Calculated properties

Formula & Symmetry & Case & Functional & Magnetic moment [Bohr magnetons per atom] \\
\hline
bcc iron(001) slab & - & 9.8-Å-thick slab & PBEsol & 2.43 \\
VZr & No. 221 & - & PBE & 1.11 \\